| Crystal | Space group | Theory | Formation energy [eV per atom] |
|---|---|---|---|
| Lu2GeO5 | C2/c | HSE06 | -3.00 |
| rhombohedral EuScO3 | R3c | r2SCAN | -3.46 |